[DFT-PBEsol] Al5Ge (space group Cmmm): bulk modulus = 78 GPa
[DFT-r2SCAN] Mn3SiTi2 (space group P6_3/mmc): bulk modulus = 107 GPa